transition-state theory on r²SCAN+rVV10 gives trichloro(cyclopentadienyl)hafnium adsorbed on β-Si3N4(0001) with 6.0 OH and 6.0 NH per nm² (1.50 nm² cell) (remark: not checked against measurements; includes a surface proton's move; the slab has a lower form) an Arrhenius Ea for molecular desorption at 250 °C of 1.10 eV, a log10 of the attempt frequency for molecular desorption in s⁻¹ at 250 °C of 18.8, a lg(k_des/s⁻¹), molecular desorption, T = 150 °C of 5.7, a lg(k_des/s⁻¹), molecular desorption, T = 250 °C of 8.2, a lg(k_des/s⁻¹), molecular desorption, T = 350 °C of 9.9 and a lg(k_des/s⁻¹), molecular desorption, T = 450 °C of 11.1.